DFT results

| crystal | method | d(ad–Rh), shortest, most stable site [Å] | height above the topmost atom of the clean surface at the most stable adsorption site [Å] | q_Bader at the most stable adsorption site [e] | absolute Hirshfeld spin moment of the adatom at its most stable site [μ_B] | ΔE_hcp-fcc [eV] |
|---|---|---|---|---|---|---|
| a single Ge adatom on Rh(111) | DFT (PBEsol) | 2.41 | 1.83 | 0.42 | 0.00 | -0.050 |